Computed values

Calculations on the point defect V$_{\mathrm{Hf}}$ in tetragonal hafnium silicate (I4$_1$/amd) (charge +1, spin 1/2, about C1 symmetry, nucleus: Si with 4 O at 1.60 to 1.70 Å, 1.7 Å from the atom with the most spin) with DFT-HSE06 (remark: the state is in doubt; the isotropic part lacks core polarization) yield a ²⁹Si isotropic hyperfine coupling constant of 31.7 MHz and an anisotropic part b of the silicon-29 hyperfine interaction (where A∥ = a + 2b) of -0.99 MHz.

Calculations on an In atom (neighbours O at 2.12, 2.12, 2.15 and 2.36 Å; nearest metal Zn at 2.91 Å; 1.93 Å from the defect) with the most spin in its sphere at an O vacancy (charge +1; the missing O was bonded to 1 In and 3 Zn; nearest metals In at 1.9 Å, Zn at 2.0 Å, Zn at 2.1 Å, Zn at 2.3 Å and Zn at 3.4 Å) in amorphous indium zinc oxide with an atomic In:Zn ratio of 1:3 with LAK on r2SCAN geometries (remark: a learned potential made the glass; it may ionize in a larger cell; this form is never the stable one in HSE06) yield a N$_s$↑ − N$_s$↓ in the atom's PAW sphere of 0.112 electrons, a p-orbital spin population in the atom's PAW sphere of 0.083 electrons and a d-projected spin population within the atomic PAW sphere of 0.000 electrons.